Simulation summary

formula & symmetry & case & theory & remark & result \\
\hline
the gas-phase reaction SeH(OMe) → Se + MeOH & - & - & PBE0-D3(BJ) & - & magnitude of the imaginary frequency at the transition state 1509 cm-1; interatomic distance between selenium and hydrogen in the transition state, for the bond that breaks 1.592 Å; interatomic distance between selenium and oxygen in the transition state, for the bond that breaks 1.980 Å; forming O-H bond length in the transition state 1.302 Å \\
monoclinic As2Se3 & P2_1/c & substitutional carbon impurity at the arsenic site (C_As), Wyckoff 4e, CN = 3 (Se), ⟨d⟩ = 2.42 Å, μ = μ(pure element) for each species & hybrid DFT (HSE06) & not checked against measurements & formation energy ΔE_f with the Fermi level at the center of the bandgap 3.17 eV; q minimizing the formation energy E_f(q) at E_F = E_g/2 above the VBM 0.00 e; formation energy (charge +1, Fermi level at VBM) 2.59 eV; formation energy (charge 0, Fermi level at VBM) 3.17 eV; formation energy (charge -1, Fermi level at VBM) 4.66 eV \\